DFT results

Compound & Symmetry & System & Method & Substitution energy E$_{sub}$ [eV] \\
\hline
In3Se4 & P-43m & S substituting for Se, 1 in 16 & hybrid DFT (HSE06) & 0.03 \\
In$_2$CoTi$_6$ & P$\bar{6}$2m & Sn-on-In substitution, substitution level 1/6 & PET-MAD-S 1.6 (machine-learned potential) & -0.50 \\
Cu$_4$Ag & I4/mmm & Au-on-Cu substitution (next to 12 Cu), substitution level 1/20 & hybrid DFT (HSE06) & -0.29 \\
Bi$_5$Ca$_8$S & I$\bar{4}$ & Pb-on-Bi substitution (site 1 of 2), substitution level 1/10 & DFT (r2SCAN) & 1.21 \\